Calculated properties

## Heusler SnNi₂Ti
DFT (PBEsol) results
lowest zone-centre optic mode frequency (negative when imaginary): 114.1 1/cm